First-principles data

| formula | space group | case | theory | Bader charge of Re [e] | magnetic moment of Re [μB] | shortest Re-Ru distance [Å] | shortest Re-Al distance [Å] |
|---|---|---|---|---|---|---|---|
| ruthenium aluminide (RuAl) | Pm-3m, cubic | Al-site Re (Re(Al)) | r2SCAN | 0.28 | 0 | 2.58 | 3.01 |